Computed values

a-Al0.9Zr0.1O1.33N0.15 on a SiGe substrate by r2SCAN with hybrid band edges (remark: a learned potential made the glass; this method failed its lab check) => conduction band offset (Al0.9Zr0.1O1.33N0.15 minus SiGe) 2.178 eV, valence band offset (barrier for holes from SiGe into Al0.9Zr0.1O1.33N0.15) 3.475 eV